r2SCAN meta-GGA predicts that hexagonal Ba₂NiCuP₂ in P6̄m2, No. 187 has a wavelength at the reflectance minimum of 400 nm and a R at the reflectance dip of 24 %.
r2SCAN meta-GGA gives hexagonal ScTa₄S₈ in P6₃/mmc, No. 194 a wavelength at the reflectance minimum of 540 nm and a R at the reflectance dip of 31 %.
r2SCAN meta-GGA predicts that CaSn in I4/mmm has a wavelength at the reflectance minimum of 390 nm and a R at the reflectance dip of 45 %.
r2SCAN meta-GGA gives orthorhombic LaSiP in Cmcm, No. 63 a wavelength at the reflectance minimum of 600 nm and a R at the reflectance dip of 32 %.
r2SCAN meta-GGA predicts that orthorhombic YPd₇Cu₅ in Imm2, No. 44 has a wavelength at the reflectance minimum of 480 nm and a R at the reflectance dip of 53 %.
r2SCAN meta-GGA predicts that LiLaTl2 in Fm-3m has a wavelength at the reflectance minimum of 520 nm and a R at the reflectance dip of 57 %.
r2SCAN meta-GGA gives tetragonal Ba₂Zn₅Al₃ in P4̄m2, No. 115 a wavelength at the reflectance minimum of 420 nm and a R at the reflectance dip of 53 %.
r2SCAN meta-GGA predicts that NiGa3 in Cmcm has a wavelength at the reflectance minimum of 400 nm and a R at the reflectance dip of 62 %.
r2SCAN meta-GGA predicts that orthorhombic TiGaGe in Cmcm, No. 63 has a wavelength at the reflectance minimum of 440 nm and a R at the reflectance dip of 51 %.
r2SCAN meta-GGA predicts that orthorhombic Sc₂Zn₃Ge₃ in Pmmm, No. 47 has a wavelength at the reflectance minimum of 720 nm and a R at the reflectance dip of 62 %.
r2SCAN meta-GGA gives monoclinic Ba₃Mg₄In₂ in C2/m, No. 12 a wavelength at the reflectance minimum of 520 nm and a R at the reflectance dip of 47 %.
r2SCAN meta-GGA gives tetragonal CuAl₂Se₄ in I4̄2m, No. 121 a wavelength at the reflectance minimum of 720 nm and a R at the reflectance dip of 8 %.
r²SCAN+rVV10 gives monoclinic La₆InSe₅ in C2/m, No. 12 a wavelength at the reflectance minimum of 420 nm and a R at the reflectance dip of 19 %.
r2SCAN meta-GGA gives hexagonal Sc₆CrSb₂ in P6̄2m, No. 189 a wavelength at the reflectance minimum of 450 nm and a R at the reflectance dip of 38 %.
r2SCAN meta-GGA gives tetragonal La₂CoGa₁₀ in I4/mmm, No. 139 a wavelength at the reflectance minimum of 450 nm and a R at the reflectance dip of 54 %.
r2SCAN meta-GGA gives cubic Y₂AgIn in Fm3̄m, No. 225 a wavelength at the reflectance minimum of 400 nm and a R at the reflectance dip of 41 %.
r2SCAN meta-GGA gives orthorhombic MgZr₆Rh₅ in Immm, No. 71 a wavelength at the reflectance minimum of 460 nm and a R at the reflectance dip of 41 %.
r2SCAN meta-GGA gives cubic ScPtCu₄ in F4̄3m, No. 216 a wavelength at the reflectance minimum of 620 nm and a R at the reflectance dip of 46 %.
r2SCAN meta-GGA gives tetragonal Y₂Ni₃IrP₄ in P4̄m2, No. 115 a wavelength at the reflectance minimum of 670 nm and a R at the reflectance dip of 46 %.
r²SCAN+rVV10 gives SrBiAs in Cmcm a wavelength at the reflectance minimum of 400 nm and a R at the reflectance dip of 31 %.
r2SCAN meta-GGA gives orthorhombic Mg₂NiPdAs₂ in Ibam, No. 72 a wavelength at the reflectance minimum of 660 nm and a R at the reflectance dip of 19 %.
r2SCAN meta-GGA gives hexagonal SmNiAs in P6̄m2, No. 187 a wavelength at the reflectance minimum of 480 nm and a R at the reflectance dip of 26 %.
r2SCAN meta-GGA predicts that TiRhPdAl in I-4m2 has a wavelength at the reflectance minimum of 470 nm and a R at the reflectance dip of 46 %.
r2SCAN meta-GGA predicts that cubic NiIn₂ in Fm3̄m, No. 225 has a wavelength at the reflectance minimum of 590 nm and a R at the reflectance dip of 45 %.